Computed values

TiSi2 (space group Cmcm), Br migration by the interstitial mechanism, at rest Br takes a site of Si and pushes that atom out, at the highest saddle for diffusion within the (010) plane, Br next to 8 Si and 2 Ti, host Si displaced off the lattice sites / r²SCAN / Bader charge on Br: -0.80 e / volume of the Br atom's Bader basin: 19.0 Å^3